Si, iridium interstitial, ground-state structure at each charge state q
functional: r2SCAN
relaxation volume for q = -1, E_F at the VBM: 8.1 Å^3
defect relaxation volume in charge state -1 at E_F = E_CBM: 10.9 Å^3
slope of defect formation energy vs. (001) biaxial tensile strain, charge state -1, Fermi level at VBM: -62 meV/%
first derivative of the defect formation energy with respect to tensile strain, [110] uniaxial stress, q = -1, Fermi level pinned at the top of the valence band: -29 meV/%

the reaction CH2CH* → CH2C* + H* on Mo(111)
functional: harmonic transition-state theory on r2SCAN+rVV10//rev-vdW-DF2
remark: the same calculation in rev-vdW-DF2 missed its lab check on barriers
log10 of the forward rate constant in s⁻¹ at 200 °C: 10.8
log10 of the forward rate constant in s⁻¹ at 300 °C: 11.3
log10 of the forward rate constant in s⁻¹ at 400 °C: 11.6
log10 k_b (s⁻¹ per site, unit coverages) at 300 °C: 5.7

peroxide defect formed by hole self-trapping (charge state +2) in a-InGaZnO4 (cooling rate 3 K/ps), on atoms within a few Å of an O site at the VBM, initially bonded to Ga (1.82 Å), Zn (1.89 Å) and Zn (1.90 Å)
functional: r2SCAN
remark: a learned potential made the glass; not checked against measurements, and a related check on crystals missed; a single hole may be bound too weakly; one site in one model; includes a lasting rearrangement of the glass; the holes would rather be in the valence band
effective electron correlation energy (U): -0.23 eV

dried a-SiO2 slab with a free OH coverage of 1.4 nm⁻² and strained Si exposed at the surface, surface Si atom (bonded to 4 O, and to O of the adsorbate; 1.5 Å below the adsorbate-free surface's top heavy atom) beside intact adsorbed MeOH, surface concentration Γ = 0.69 nm⁻²
functional: HSE06 ΔSCF on r2SCAN+rVV10 geometries
remark: its lab check passed, but had no case like this; one small patch, and a learned potential made the glass; the surface is metastable, as it has a lower form
Si 2p3/2 core-level binding energy (CLBE, from the surface's pre-adsorption vacuum level, aligned to one measured peak): 109.70 eV
silicon 2p3/2 core-electron binding energy shift (ΔCEBE) from the same level in the substrate: 0.84 eV

4H-SiC (space group P63mc), Na on Si's site, 4H polytype, quasi-cubic (k) Si site, charge -3, no free-carrier scattering, 1e20 defects/cm³
functional: r2SCAN + T-matrix and Boltzmann transport
remark: this method missed its lab check on dopants that give free carriers
average inverse relaxation time for phonon-defect scattering at 2 THz (mass term only): 0.0023 ns⁻¹
average inverse relaxation time for phonon-defect scattering at 3 THz (mass term only): 0.012 ns⁻¹
average inverse relaxation time for phonon-defect scattering at 4 THz (mass term only): 0.040 ns⁻¹
average inverse relaxation time for phonon-defect scattering at 6 THz (mass term only): 0.23 ns⁻¹
average inverse relaxation time for phonon-defect scattering at 8 THz (mass term only): 1.3 ns⁻¹
average inverse relaxation time for phonon-defect scattering at 12 THz (mass term only): 7.7 ns⁻¹

bare tungsten(110), reaction [C2H3O2]* + Mo(cht)(CO)3 → [C2H3O2]Mo(cht)(CO)2* + CO (Mo(cht)(CO)3 = tricarbonyl(cycloheptatriene)molybdenum) at a full inhibitor layer of acetic acid (bound by AcOH → C2H3O2* + ½ H2; 7.4 per nm²), lateral cell area: 1.48 nm²
functional: r2SCAN+rVV10
remark: an unconfirmed saddle
TS bond length of the reacting Mo–O pair: 2.41 Å
TS bond length of the reacting Mo–C pair: 2.72 Å

Pca2_1 ZrO2 (001) slab in vacuum (2 cation layers), polar c axis, bare surfaces, positive and negative faces defined by the polarization before relaxation
functional: r2SCAN+rVV10
remark: not checked against measurements; the film left that phase as it relaxed, and what it became depends on the search
surface excess energy per unit area relative to the parent crystal, averaged over both sides: 1.559 J m⁻²
relative energy ΔE referenced to monoclinic P21/c bulk: 1333.7 meV per cation
vacuum level offset ΔE_vac (positive polar face minus negative polar face): 0.00 eV

IrAl (space group Pm-3m), free-standing (100) nanofilm (thickness 1.05 nm), 7 atomic layers, Al-terminated on both sides, T = 300 K, transport along [011]
functional: r2SCAN
remark: not checked against measurements; magnetic here, unlike the bulk, perhaps spuriously
width-normalised Sharvin conductance G_Sh/W: 5.46 G₀/nm
Sharvin conductance per unit cross section G_Sh/A: 0.404 ×10¹⁵ S/m²
ratio of ballistic conductance per cross-sectional area to that of the bulk: 1.32
conductivity relative to bulk at the same constant relaxation time: 1.15
percentage of ballistic conductance carried by majority-spin electrons: 74 %

CCHCC adsorbate on Ru(0001)
functional: RPBE//rev-vdW-DF2
remark: the same calculation in rev-vdW-DF2 missed its lab check
ΔE_form (ref. CH4(g) and H2(g)): 6.14 eV

amorphous In-Ga-Zn oxide (In:Ga:Zn = 1:3:2), Ga atom (neighbours O at 1.79, 1.81, 1.88 and 1.98 Å; nearest metal Ga at 2.90 Å; 2.81 Å from the defect) at interstitial H (charge +1; as a hydroxyl; nearest metals Zn at 2.4 Å, Zn at 2.5 Å, In at 2.6 Å, Ga at 2.6 Å and In at 2.7 Å)
functional: HSE06 ΔSCF on r2SCAN geometries
remark: not checked against measurements; a learned potential made the glass; without the cell's charged background, about 0.2 eV higher per unit of positive charge
Ga 2p chemical shift in binding energy, referenced to the average of all Ga sites in the defect-free film: 0.26 eV

*CH3NC(CH3)NCHO → *CH3NC(CH3)NCO + *H over Cu(111)
functional: optB88-vdW//rev-vdW-DF2
remark: not checked against measurements
surface reaction energy ΔE, each adsorbate in its own cell: 0.81 eV

GeSi3 (space group P-4m2), gadolinium incorporated on the silicon sublattice, chemically ordered alloy, 2g lattice site, coordination shell of 2 Si and 2 Ge with mean radius 2.38 Å
functional: HSE06
d_min(Gd–Ge), q = +1: 2.71 Å
displacement of Gd from the lattice site in charge state +1: 0.96 Å
d_min(Gd–Ge), q = 0: 2.71 Å
displacement of Gd from the lattice site in charge state 0: 0.86 Å
d_min(Gd–Si), q = -1: 2.80 Å
displacement of Gd from the lattice site in charge state -1: 0.97 Å

Pca2_1 HfO2 (111) slab in vacuum (5 cation layers), polarization along c, per 45 Å² cell: 2 H2O on each side, 1 H⁺ removed from the positive side and added to the negative side
functional: LDA on r2SCAN+rVV10 geometries
remark: not checked against measurements; sensitive to the arrangement of H
vacuum level offset ΔE_vac (positive polar face minus negative polar face): -0.33 eV

an O vacancy in amorphous In-Zn oxide (In:Zn = 1:2), mean over samples
functional: DD-PBE0 + transition-state theory with r2SCAN prefactors
remark: a learned potential made the glass; not checked against measurements
log₁₀(D / cm² s⁻¹) in charge state +2 at 100 °C: -17.5
log₁₀(D / cm² s⁻¹) in charge state +2 at 200 °C: -14.1
log₁₀(D / cm² s⁻¹) in charge state +2 at 300 °C: -11.9
log₁₀(D / cm² s⁻¹) in charge state +2 at 400 °C: -10.3

clean NiAl(110) slab, Cl atom (bonded to Al, and to Al of the surface; one of 2 alike) of intact adsorbed AlCl3, surface concentration Γ = 1.08 nm⁻²
functional: r2SCAN on r2SCAN+rVV10 geometries
Q_Bader of Cl (ground state): -0.85 e
Q_Bader of Cl (final state, incl. core-hole charge): -0.13 e
adsorbate Bader electron gain in the core-hole state (overstates charge transfer): 0.42

gas-phase dissociation RhCp(cod)⁺ → Rh(cod) + Cp⁺, cod: 1,5-cyclooctadiene
functional: ωB97M-V//ωB97X-D3(BJ)
remark: not checked against measurements
dissociation energy D_0: 5.74 eV

EtSH adsorbed on bare RuO2(110), coverage 0.85 per nm², reacted: split into C2H5S (on Ru) and H (on O), 1 S-H bond opened
functional: vdW-DF2
remark: the same calculation in r2SCAN+rVV10 missed its lab check; other products may be lower
E_ads for reactive adsorption from the gas phase (negative if exothermic): -1.93 eV

InAs, phosphorus incorporated on the arsenic sublattice, electrically neutral
functional: HSE06 (partly with r2SCAN force constants) + T-matrix and Boltzmann transport
remark: the same calculation in r2SCAN missed its lab check
critical defect concentration for a 10% drop in κ_L at 300 K: 1.2e+20 per cm³

isolated neutral He–Hf atom pair, lowest electronic state found, relative to the separated-atom limit
functional: scalar-relativistic Hartree-Fock
remark: not checked against measurements; lacks spin-orbit coupling, which matters here
potential energy of interaction with the atoms 0.6 Å apart: 139.8 eV
potential energy of interaction with the atoms 0.7 Å apart: 84.42 eV
potential energy of interaction with the atoms 0.8 Å apart: 53.63 eV
potential energy of interaction with the atoms 0.9 Å apart: 35.12 eV
potential energy of interaction with the atoms 1 Å apart: 23.25 eV
potential energy of interaction with the atoms 1.1 Å apart: 15.39 eV

c-C(CF3)CHC(CF3)OSiO/Rh(211)
functional: rev-vdW-DF2
remark: this method missed its lab check
formation energy relative to HF(g), CH4(g), H2O(g), SiH4(g) and H2(g): 5.12 eV

a free-standing (100) film of 6 cation layers cut from monoclinic (P21/c) Hf0.5Zr0.5O2, Hf and Zr in alternate planes, with 1 × (O added as a peroxide) on each face per 27 Å² cell
functional: one-shot HSE06 on r2SCAN+rVV10 orbitals and geometries
remark: not checked against measurements; the k-mesh can miss a band edge
IE (higher-E_vac face): 8.54 eV
IE (lower-E_vac face): 7.61 eV
electron affinity (EA) at the higher-vacuum-level face: 4.09 eV
χ (surface with lower E_vac): 3.16 eV
theoretical VBM–CBM gap (counting any surface states): 4.44 eV

TiPt8 (space group I4/mmm)
functional: r2SCAN
remark: not checked against measurements
fraction of the Fermi surface area on open sheets: 52 %
S_e,closed/S_FS (area ratio, closed electron pockets to total Fermi surface): 31 %
contribution of closed hole sheets to the total Fermi surface area: 17 %

an isolated pair of neutral Xe and Bi atoms, lowest electronic state found, classical scattering by the repulsive part of the potential, by centre-of-mass energy
functional: scalar-relativistic CCSD(T)
remark: not checked against measurements
diffusion cross section at 100 eV: 6.67 Å²
diffusion cross section at 300 eV: 4.22 Å²

zincblende GeSi, hafnium incorporated on the silicon sublattice, ordered host, 1×10²⁰ defects per cm³ in charge state 0
functional: r2SCAN + T-matrix and Boltzmann transport
remark: this method missed its lab check; the real, disordered material conducts heat much less well
average inverse relaxation time for phonon-defect scattering at 0.5 THz (mass term only): 0.044 ns⁻¹
average inverse relaxation time for phonon-defect scattering at 1 THz (mass term only): 0.96 ns⁻¹
average inverse relaxation time for phonon-defect scattering at 1.5 THz (mass term only): 9.6 ns⁻¹
average inverse relaxation time for phonon-defect scattering at 2 THz (mass term only): 120 ns⁻¹
average inverse relaxation time for phonon-defect scattering at 3 THz (mass term only): 56 ns⁻¹
average inverse relaxation time for phonon-defect scattering at 4 THz (mass term only): 36 ns⁻¹